DFT results

When a freestanding (112)-oriented tetragonal ZrO2 (P42/nmc) thin film with a thickness of 8 cation layers (1 adsorbed HCl per face per 37 Å² surface unit cell, indices based on a 3.6 × 3.6 × 5.2 Å unit cell) is calculated with one-shot HSE06 on r2SCAN+rVV10 orbitals and geometries (remark: not checked against measurements; the bare film is only metastable; it may have no barrier to the lower form; only metastable), the E_ads per HCl on the clean slab (negative if exothermic) is -2.428 eV.
We ran r2SCAN on r2SCAN+rVV10 geometries on a Pca2_1 Hf0.5Zr0.5O2 (001) slab in vacuum (6 cation layers) (polar c axis, alternating Hf and Zr planes, 1 HF adsorbed on each surface per 26 Å² cell, surfaces labeled by the as-cut polarization) (remark: not checked against measurements; the film left that phase as it relaxed, and what it became depends on the search; rough, as the bare film leaves this phase) and found that its E_ads per HF on the clean slab (negative if exothermic) is -2.372 eV.